First-principles data

1. bare TiN(100) versus amorphous SiO2 with 4.1 OH per nm², initial uptake of RuO4 after the inhibitor trimethoxy(propyl)silane (100 Pa; a layer with a one-molecule gap in each cell wherever it stays), precursor at 10 Pa: transition-state theory on rev-vdW-DF2//r2SCAN+rVV10 (no better than guessing on published processes) (remark: this method missed its lab check on sticking probabilities; first steps on ideal surfaces, not a film's selectivity; one patch of a glass that a learned potential made; the limits are for a further step that takes 1 s or no time; the slab has a lower form; this approach missed its lab check on selectivity; uptake on TiN(100) may be too high) lower limit of log10 of the uptake rate on TiN(100) over that on SiO2 (150 °C) 12.2, lower limit of log10 of the uptake rate on TiN(100) over that on SiO2 (250 °C) 10.7, lower limit of log10 of the uptake rate on TiN(100) over that on SiO2 (350 °C) 9.6, upper limit of log10 of the uptake rate on TiN(100) over that on SiO2 (150 °C) 24.7, upper limit of log10 of the uptake rate on TiN(100) over that on SiO2 (250 °C) 23.1, upper limit of log10 of the uptake rate on TiN(100) over that on SiO2 (350 °C) 21.9